Simulation summary

| Crystal | Symmetry | Method | Remark | Mean electron effective mass [m_e] |
|---|---|---|---|---|
| Cd6MgS7 | R3m | AM05 | - | 0.15 |
| NaKSeO4 | I-4 | MS-B86bl | - | 0.72 |
| Li2SrGeS2Se2 | C2 | DFT (PBEsol) | - | 0.39 |
| InAlBAs3 | Cm | DFT (LDA) | - | 0.31 |
| ZrCs2Br3Cl3 | P1 | DFT (r2SCAN) | doubtful | 2.26 |
| AlGaIn2SbP3 | Pm | TASK | - | 0.32 |
| Na2SrSiSSe3 | Cm | DFT (r2SCAN) | - | 0.49 |
| Zn5CdS4Se2 | P3m1 | MS0 | doubtful: the cell isn't fully relaxed | 0.16 |